Computed values

formula	symmetry	case	functional	remark	result
BaMn2P2O	P4/mmm	-	GGA-PBEsol	-	formation energy from the elements -1.00 eV per atom
KAlS2	C2	-	GGA-PBEsol	-	orientationally averaged electronic relative permittivity ε$_{r}$,∞ 3.181; long-wavelength index of refraction (isotropic average) 1.784
Pt$_{3}$Si	I4/mcm, no. 140	-	GGA-PBEsol	-	average DOS within approximately ±0.4 eV of the Fermi level 0.386 states/eV per atom; ω$_{max}$(Γ) of the simulation cell 392.7 cm-1
NbTl$_{2}$IO$_{6}$	R3m, no. 160	-	GGA-PBEsol	doubtful: the cell and its end members may not have kept one structure	enthalpy of mixing ΔH$_{mix}$ from the R3m end members TlIO$_{3}$ and TlNbO$_{3}$ 71.13 meV atom⁻¹
ordered In$_{0.5}$Ga$_{0.5}$S$_{0.75}$Se$_{0.25}$	R3m, no. 160	-	vdW-DF3-opt2	doubtful: it includes the strain energy of another functional's geometry	formation energy from the elements -0.61 eV per atom
V4Pt	R-3m	-	HSE	-	mean atomic volume 13.3 Å3/atom
BaRhSi3	I4mm	-	GGA-PBEsol	-	bulk elastic modulus 102 GPa
In2Sb2Te5Se	Pm	-	BEEF-vdW	-	formation energy from the elements -0.22 eV per atom
Zr$_{4}$BN$_{3}$	Pm-3m, no. 221	-	r²SCAN	without LO-TO splitting	ω$_{max}$(Γ) 571 cm-1
Zn$_{2}$NH	R-3m, no. 166	-	PET-OMAD-S (machine-learned potential)	-	lowest zone-center optical phonon frequency (negative if imaginary) -391.7 cm-1
Ag$_{2}$SrSiS$_{3}$Se	P1, no. 1	-	r²SCAN	-	electron band mass 0.27 m₀
Ru$_{9}$Mo$_{2}$Nb	P-3m1, no. 164	-	GGA-PBEsol	-	mean atomic volume 14.0 Å3/atom
ordered Hf$_{0.5}$Zr$_{0.5}$TaSi	Cm, no. 8	-	HSE03	-	theoretical energy gap 0.00 eV
ZnSiSb2	I-42d	+1% biaxial strain in the (100) plane, other dimensions held	HSE	-	theoretical direct band gap 1.158 eV; strain energy 2.186 meV atom⁻¹; average in-plane stress (tensile positive) 1.238 GPa
Zr2Ti2PbSn	I4mm	-	MACE-MPA-0 (machine-learned potential)	without LO-TO splitting	ω$_{max}$(Γ) 231 cm-1
Rh$_{2}$Nb	Cmmm, no. 65	-	r²SCAN	-	theoretical energy gap 0.00 eV
In$_{2}$MgGeN$_{4}$	I-42m, no. 121	-	HSE	-	formation energy from the elements -0.24 eV per atom
ordered Mg$_{0.25}$Hg$_{0.75}$Se	P-43m, no. 215	-	r²SCAN	-	theoretical energy gap 0.28 eV
Pb$_{2}$Ge$_{3}$C	Cm, no. 8	at the lattice parameters of Sn$_{2}$Ge$_{3}$C	HSE12s	-	theoretical energy gap 0.00 eV
NiYB$_{2}$	Amm2, no. 38	-	HISS	-	lowest zone-center optical phonon frequency (negative if imaginary) 146.9 cm-1
Sr3CaS3O	P4/mmm	-	GGA-PBEsol	-	bulk elastic modulus 59 GPa
ZnRh$_{2}$Ta	I4/mmm, no. 139	-	PBEsol+DMFT	-	largest long-lived d-shell local moment in the paramagnetic state 0.009 Bohr magnetons; largest equal-time local magnetic moment of any d shell 1.194 Bohr magnetons; m*/m$_{band}$ 1.047
Pr$_{2}$LiO$_{3}$H	Immm, no. 71	-	v2-sregTM	-	average DOS within approximately ±0.2 eV of the Fermi level 1.363 states/eV per atom; DOS spin polarization near E$_{F}$ 100 %; largest local magnetic moment (spin contribution) 1.888 Bohr magnetons
ordered W$_{0.75}$Mo$_{0.25}$N	P-6m2, no. 187	-	HSE	-	mean atomic volume 10.0 Å3/atom